PBE0-D3(BJ)/SMD//B3LYP-D4 run on aqueous cleavage of the Si-N bond of Si(OH)3-NHSiH3 (a cluster model of silicon nitride) by water (helped by acetic acid), 3 additional explicit water molecules, 1 M etchant, associative mechanism (remark: this method missed its lab check; in ωB97M-V/SMD it lies below a neighboring minimum, so is no barrier from that side) finished: Gibbs energy of the second transition state relative to the separated reactants (H transfer, 25 °C) = 17.3 kJ/mol
LAK on r2SCAN geometries run on amorphous indium-gallium oxide (1:1 In:Ga), Ga atom (bonded to 4 O; 3.90 Å from the defect) at an O vacancy holding two H (charge 0; as two H on metals; the missing O was bonded to 2 In and 1 Ga; nearest metals Ga at 1.9 Å, In at 2.1 Å, In at 2.2 Å, Ga at 3.6 Å and In at 3.7 Å) (remark: such values missed their lab check; a learned potential made the glass) finished: quadrupole coupling C_Q of ⁷¹Ga = 25.6 MHz
r2SCAN run on NiSi in Pnma, MnP-type phase, lattice parameters b < a < c, shear deformation in the (100)[010] system with relaxation of the other stresses (remark: not well converged with the k-mesh, so an early peak may not be real) finished: true shear stress (at 1.4% shear strain) = 1.96 GPa, true shear stress (at 3.5% shear strain) = 4.85 GPa, true shear stress (at 7% shear strain) = 9.38 GPa, true shear stress (at 10.5% shear strain) = 13.2 GPa, true shear stress (at 10.9% shear strain) = 13.6 GPa, true shear stress (at 11.4% shear strain) = 13.2 GPa
scalar-relativistic CCSD(T) run on an isolated pair of neutral Se and Nb atoms, lowest electronic state found, relative to the separate atoms (remark: not checked against measurements) finished: interaction energy (0.4 Å apart) = 4099.7 eV, interaction energy (0.45 Å apart) = 2966.2 eV, interaction energy (0.5 Å apart) = 2178.1 eV, interaction energy (0.6 Å apart) = 1151.2 eV, interaction energy (0.7 Å apart) = 659.8 eV, interaction energy (0.8 Å apart) = 405.7 eV